First-principles data

| Crystal | Space group | System | Method | Density of states N(E) averaged over approximately E<sub>F</sub> ± 0.4 eV [states/eV per atom] |
|---|---|---|---|---|
| Au3GaAl2 | P21/m | neutral Al interstitial, 24-atom cell | HSEsol | 0.188 |